Computed values

- SbS (space group P-3m1), neutral S vacancy (V_S) (site 3 of 3), 36-atom simulation cell, S-rich chemical potentials: rev-vdW-DF2 formation energy 1.58 eV
- sodalite-type ZnO, substitutional N on the O site (N_O), substituted fraction x = 1/12: PBEsol+SOC net spin moment of the cell 0.997 μB, largest spin moment on one atom 0.296 μB, largest orbital moment on one atom, in size 0.001 μB
- Ag₄Si (space group P-42₁c): PET-OMat-S (machine-learned potential) lowest optical phonon at the zone centre (negative if imaginary) 45.57 cm⁻¹
- β-Nb₂C (space group P-31m), (11-20) surface, 8.1 Å thick film: HSE06 hybrid DFT (remark: doubtful: it includes the strain energy of another functional's geometry) surface energy 3.51 J/m²
- CoPt2Ni4 (space group R3m), (11-20) surface, 6.5 Å film: DFT-LDA work function 4.69 eV
- Au₂Ca₂Ba (space group I4/mmm): AM05 density of states within about 0.4 eV of the Fermi level 0.687 states/eV per atom
- SnCdEu (space group P6₃mc), (10-10) surface, 16.9 Å thick film: HSE06 hybrid DFT computed band gap 0.00 eV
- ZrSn3S7Se (space group P1), neutral S vacancy (site 1 of 7), 24-atom cell, from the pure elements: DFT-LDA (remark: doubtful: it includes the strain energy of another functional's geometry) formation energy 1.47 eV
- ZnHgMg₂Te₄ (space group P3m1), (11-20) surface, 4.5 Å thick film: AM05 electron affinity 2.84 eV
- SnRb₂As₂ (space group Ibam), substitutional Te on the As site (Te_As), substituted fraction x = 1/12: DFT (PBEsol) (remark: doubtful: the moment doesn't fit the electron count, so bands are partly filled on this k-mesh) net spin moment of the cell 0.889 μB, largest spin moment on one atom 0.078 μB
- Al₆AuBa (space group P4/mmm), neutral Al vacancy (V_Al) (9-fold site), 32-atom cell, μ_i = μ_i(pure element): WC (remark: doubtful: it includes the strain energy of another functional's geometry) formation energy 1.63 eV
- Cs₅HBr₄ (space group I4/mmm), (1 0 0) surface, 10.1 Å thick film: DFT (PBEsol) surface energy 0.16 J/m²
- Al₂InB₃N₆ (space group Cm), neutral N vacancy (V_N) (site 1 of 6), 36-atom supercell: MGGAC net spin moment of the cell 1 μB, largest spin moment on one atom 0.175 μB
- Pt₃SnS₂Se₆ (space group Pm), nanosheet, 2 layers thick: MS-B86bl (remark: doubtful) electron affinity 4.63 eV
- Sn2TeS6 (space group P-31m): HSE06+D3 computed smallest direct gap 2.081 eV
- Mo₂NbSe₄Te₂, substitutional W on the Mo site (W_Mo) (next to 6 Se) in a sheet, substituted fraction x = 1/6: MACE-MPA-0 (machine-learned potential) substitution energy 0.30 eV
- YCrFeCoC (space group Pmmm): DFT (PBEsol) magnetic moment 0.41 μB per atom
- BSe, neutral B vacancy (V_B) in a sheet, 36-atom supercell: HSE06 hybrid DFT (remark: doubtful) work function 5.46 eV
- AsSe2, sheet: r2SCAN meta-GGA computed widest gap near the Fermi level 1.104 eV, computed gap between filled and empty levels 1.104 eV
- NiMnSe₂O₈ (space group P-3m1), neutral Mn-on-Se antisite defect (Mn_Se), 36-atom supercell: HSE06 hybrid DFT (remark: not the ground state; doubtful: the run may have ended in a false, metastable or unconverged electronic or spin state) computed widest gap near the Fermi level 1.944 eV, computed gap between filled and empty levels 1.944 eV, net spin moment of the cell 20 μB
- Ga₂Zn₂Pt₂Sc (space group R-3m), (0001) surface, 20.7 Å thick film: r2SCAN-L work function 4.01 eV
- Ba₁₀AsP₅ (space group Amm2): DFT (PBEsol) volume 34.7 Å³ per atom
- Zr₄HfC₄N (space group I4/mmm): optB88-vdW (remark: doubtful: it includes the strain energy of another functional's geometry) formation energy -1.28 eV per atom
- Zn₄CaSr₅ (space group P4/mmm): PET-OMAD-S (machine-learned potential) shear modulus (Hill average) 16.76 GPa, Young's modulus (Hill average) 40.57 GPa, elastic constant C11 47.07 GPa, elastic constant C12 11.65 GPa, elastic constant C13 13.85 GPa, elastic constant C33 37.75 GPa
- Cu₃Ni₄Co (space group P3m1): SevenNet-0 (machine-learned potential) volume 11.2 Å³ per atom
- Sn₃Ba₄GeO₁₂ (space group P1): r2SCAN meta-GGA (remark: doubtful: the cell and its end members may not have kept one structure) energy of mixing from BaGeO3 and BaSnO3 in the P212121 structure 12.27 meV/atom
- B11 AgTi, substitutional Zr on the Ti site (Zr_Ti), substituted fraction x = 1/16: HSE06 hybrid DFT density of states within about 0.4 eV of the Fermi level 0.322 states/eV per atom
- MnCo2Ge (space group Fm-3m), Li substituting for Co, 1 in 16: DFT (PBEsol) substitution energy 0.40 eV
- FeMoTi₂ (space group P4/mmm), (1 1 0) surface, 6.4 Å thick film: PET-OMat-S (machine-learned potential) surface energy 2.25 J/m²
- Ni₃Pt₃Hf₂ (space group P6₃/mmc), neutral Pt-on-Hf antisite defect (Pt_Hf) (site 2 of 2), 48-atom cell, μ_i = μ_i(pure element): r2SCAN meta-GGA formation energy 4.03 eV
- RhNb₄Ti₄ (space group I4/mmm): rev-vdW-DF2 density of states within about 0.4 eV of the Fermi level 1.369 states/eV per atom
- Ni₉Hf₂Ca (space group C2/m), substitutional Fe on the Ni site (Fe_Ni) (site 2 of 3), substituted fraction x = 1/27: AM05 density of states within about 0.4 eV of the Fermi level 0.990 states/eV per atom, spin polarisation near the Fermi level -12.55 %, net spin moment of the cell 4.957 μB, largest spin moment on one atom 2.724 μB